Computed values

At the SevenNet-0 (machine-learned potential) level, Na5H4Cl in Immm shows a bulk modulus of 22 GPa.
At the rVV10 level, SeAs2O6F2 in P-3 shows a bulk modulus of 29 GPa.
According to DFT (PBEsol), ZrCoNiSi2 in I-4m2 has a bulk modulus of 179 GPa.
According to EAM (force field), AgAuNi10 in C2/m has a bulk modulus of 143 GPa.
At the DFT (PBEsol) level, Pb5SnSe3Te3 in P3m1 shows a bulk modulus of 49 GPa.
According to MACE-MPA-0 (machine-learned potential), Zr2Nb2CoIrSi4 in C222 has a bulk modulus of 168 GPa.
According to PET-OMAD-S (machine-learned potential), PdPtZn10 in C2/m has a bulk modulus of 119 GPa.
According to DFT-LDA, rock-salt SnTe in Fm-3m has a bulk modulus of 51 GPa. Measurements on it find a bulk modulus of 42 GPa (NaCl type, mean cation polyhedral modulus, equals crystal's by symmetry).